Calculated properties

With r2SCAN, we obtain for La6Pt13Zn4 (space group Im-3m) an orbital-resolved DOS at E_F for La 5d (eV⁻¹ per La atom) of 0.61, an orbital-resolved DOS at E_F for La 4f (eV⁻¹ per La atom) of 0.050, an orbital-resolved DOS at E_F for Pt 5d (eV⁻¹ per Pt atom) of 0.18 and an orbital-resolved DOS at E_F for Zn 3d (eV⁻¹ per Zn atom) of 0.008.